r2SCAN predicts that BiNaO$_6$Zr$_2$ (R3) (-2% biaxial strain in the (10-10) plane) has an E(ε) − E(0) of 7.102 meV atom⁻¹ and an average of the two in-plane principal stresses (tension taken as positive) of -4.246 GPa.